First-principles data

AsS (arsenic(II) sulfide) (P63mc) / r2SCAN+rVV10 (remark: doubtful: it includes the strain energy of another functional's geometry) / relative energy vs. the C2/c polymorph: 605.9 meV per atom
Mg2Al (Cmcm) / DFT-r2SCAN / relative energy vs. the C2/c polymorph: 1.56 meV per atom